Simulation summary

1. Cu2O (Fd-3m): HSEsol (remark: doubtful: it includes the strain energy of another functional's geometry) ΔE relative to Pn-3m 130.1 meV/atom